[r2SCAN ΔSCF on HSE06 geometries] Al2O3 on gallium-terminated (001) GaAs, O atom (bonded to 2 Ga at 1.85 to 1.90 Å and 1 Al at 1.89 Å; 1.9 Å from the defect's centre; 0.1 Å into the amorphous Al2O3 from the interface) at a Ga dangling bond (backed by two As and one O) (charge +1; 1.1 Å into the GaAs from the interface) in a stack (remark: atoms' shifts narrowly missed their lab check; one small model of the interface): O 1s binding energy shift relative to the average inside the defect-free amorphous Al2O3 = -0.45 eV
[HSE06 ΔSCF] structural model 2 of SiO2 on (111)-oriented Si, O atom (bonded to 3 Si at 1.75 to 1.89 Å; 1.8 Å from the defect's centre; 1.4 Å into the amorphous SiO2 from the interface) at a Si dangling bond (backed by three O) (charge +1; 1.0 Å into the amorphous SiO2 from the interface) in a stack (remark: atoms' shifts narrowly missed their lab check; one small model of the interface): O 1s binding energy shift with respect to the same atom without the defect = 2.44 eV
[r2SCAN ΔSCF] a-Al2O3 between two TaN(001) contacts (4.8 extra O/nm²), O atom (bonded to 3 Al at 1.77 to 2.11 Å; 2.1 Å from the defect's centre; 3.4 Å into the amorphous Al2O3 from the electrode's outer plane) at an O vacancy (2.0 Å into the amorphous Al2O3 from the electrode's outer plane) in a stack (remark: atoms' shifts narrowly missed their lab check; one small model of the interface; the stack has a lower, rebuilt form; includes a wider rearrangement of the stack; the shift's zero is unsure by a few tenths of an eV): O 1s XPS chemical shift from the mean binding energy 3–5.5 Å from the metal electrode in defect-free amorphous Al2O3 = -0.05 eV
[r2SCAN ΔSCF] amorphous phase of In-Ga-Zn-O with 2:3:1 cation stoichiometry, O atom (neighbours Zn at 1.96 Å (which has 4 O), Ga at 2.03 Å (5 O), In at 2.11 Å (6 O), In at 2.33 Å (6 O)), sample 6, generated by quenching, no defect introduced (remark: not checked against measurements; a learned potential made the glass): O 1s chemical shift in binding energy, referenced to the average of all O sites in the defect-free film = 0.11 eV
[PBEsol ΔSCF on r2SCAN+rVV10 geometries] Ir(111), with a quarter layer of O in fcc hollows (2×2), O atom (bonded to C; O-C 1.18 Å; one of 2 alike) of intact adsorbed dicobalt hexacarbonyl tert-butylacetylene, coverage 0.98 per nm² (remark: not checked against measurements; at best metastable, as a reacted form is lower): ΔE_B(O 1s) + Φ(adsorbate-free surface), relative to gaseous Co2(CO)6(HC≡CtBu), O bonded to C = -2.62 eV
[r2SCAN ΔSCF on r2SCAN+rVV10 geometries] bare Si0.5Ge0.5(100), with buckled dimers (p(2×2)), O atom (bonded to C) of intact adsorbed CO, coverage 0.82 per nm² (remark: not checked against measurements; one random arrangement of the alloy; less sure, as electrons probably drifted into a level that the hole pulls down): O 1s BE shift (reference: O attached to C in CO vapor) = -4.37 eV, final-state contribution to the O 1s core-level shift relative to O bonded to C in gas-phase CO = -5.11 eV
[PBEsol ΔSCF on r2SCAN+rVV10 geometries] hydroxylated bixbyite In2O3(111), with 3.4 bridging OH per nm², O atom (in C2H6GaO; bonded to H and Ga; accepting an H bond from O) of the adsorbed product of the step O-GaEt2* + H2O → O-GaEt(OH)* + C2H6 (earlier: GaEt3 binds at O-H and loses Et as C2H6), coverage 0.56 per nm² (remark: not checked against measurements; the product may have lower forms): O 1s core-level shift with respect to O bound to 2 H atoms in gaseous H2O = -3.82 eV
[r2SCAN ΔSCF on HSE06 geometries] a-Al2O3 on a-SiO2, O atom (bonded to 3 Al at 1.75 to 1.82 Å; 3.5 Å from the defect's centre; 3.4 Å into the amorphous Al2O3 from the interface) at an O vacancy with added 2 H (charge +2; 0.4 Å into the amorphous Al2O3 from the interface) in a stack (remark: atoms' shifts narrowly missed their lab check; one small model of the interface; includes a wider rearrangement of the stack): O 1s binding energy shift with respect to the same atom without the defect = 1.96 eV